{"formula": "cadmium selenide", "sg": "F4̄3m, cubic", "case": "cleavage along the (111) plane, split across an interplanar gap of 2.65 Å, exposing cadmium on one face and selenium on the opposite face", "xc": "HSE06 on r²SCAN geometries", "remark": "not checked against measurements; may depend on the slab's thickness", "Griffith work of fracture after relaxation in a 1×1 in-plane cell (both fracture surfaces together) [J/m2]": 1.959}
{"formula": "copper dialuminide", "sg": "I4/mcm, tetragonal", "case": "cleavage along the (100) plane, C16, cut sharing the atoms of one plane between the two halves, Al outermost on each", "xc": "PBEsol on rescaled r²SCAN geometries", "remark": "not checked against measurements", "Griffith work of fracture after relaxation in a 1×1 in-plane cell (both fracture surfaces together) [J/m2]": 3.11}
{"formula": "GeO2", "sg": "P42/mnm", "case": "cleavage on the (100) plane, rutile-type structure, cut between atomic planes 0.50 Å apart, with O outermost on both sides", "xc": "PBEsol on rescaled r²SCAN geometries", "remark": "not checked against measurements", "Griffith work of fracture after relaxation in a 1×1 in-plane cell (both fracture surfaces together) [J/m2]": 2.08, "unrelaxed cleavage energy (total for both faces) [J/m2]": 3.23, "maximum traction under rigid separation (estimated at the r2SCAN peak-traction opening) [GPa]": 27.8}